First-principles data

formula, case, functional, remark, result
(2×1)-reconstructed silicon (100) surface with one hydrogen atom bonded to each dimer atom, "one impact of a neutral 5 eV H atom, impinging along the normal, aimed 0.1 Å from the highest Si, with the line 0.58 Å from an H atom 1.4 Å over the top and 0.10 Å from an Si atom in the top level, surface at 0 K, depths below the host's highest atom (above it negative)", r2SCAN molecular dynamics, "one trajectory, not a mean", nearest-neighbor distance of the projectile at t = 11.9 fs 1.15 Å; nearest-neighbor distance of the projectile at t = 14.9 fs 1.68 Å; nearest-neighbor distance of the projectile at t = 22 fs 1.38 Å; nearest-neighbor distance of the projectile at t = 29.4 fs 2.02 Å; nearest-neighbor distance of the projectile at t = 36.9 fs 2.55 Å; nearest-neighbor distance of the projectile at t = 44.8 fs 3.15 Å
uncovered W(100) substrate, "one impact of a neutral 25 eV He atom, normally incident, aimed 1.86 Å from one top-layer W atom and 1.99 Å from another, substrate temperature 0 K, depths relative to the highest substrate atom, negative above it", r2SCAN molecular dynamics, "one trajectory, not a mean", nearest-neighbor distance of the projectile at t = 12.4 fs 1.17 Å; nearest-neighbor distance of the projectile at t = 14.9 fs 1.53 Å; nearest-neighbor distance of the projectile at t = 28.4 fs 1.04 Å; nearest-neighbor distance of the projectile at t = 50.9 fs 1.56 Å; nearest-neighbor distance of the projectile at t = 125.9 fs 1.60 Å; nearest-neighbor distance of the projectile at t = 276.3 fs 1.78 Å